First-principles data

Formula, Symmetry, Method, Mixing energy relative to InGaAsBi and InGaAsSb in the R3m structure [meV atom⁻¹]
In2Ga2As2BiSb, "Pm, #6", LDA, 1.209